Crystal, Space group, Case, Functional, Remark, Formation energy with Fermi level in mid gap [eV], Most stable charge with Fermi level in mid gap [e], Formation energy with Fermi level at valence band top (charge +2) [eV], Formation energy with Fermi level at valence band top (charge +1) [eV], Formation energy with Fermi level at valence band top (charge 0) [eV]
zinc-blende GaP, F-43m, "interstitial Mn, with the pure elements as reservoirs", HSE06, a lower state may be missing; a hybrid suits this metal reservoir poorly; not checked against measurements, 1.66, 2, -0.60, 0.66, 2.58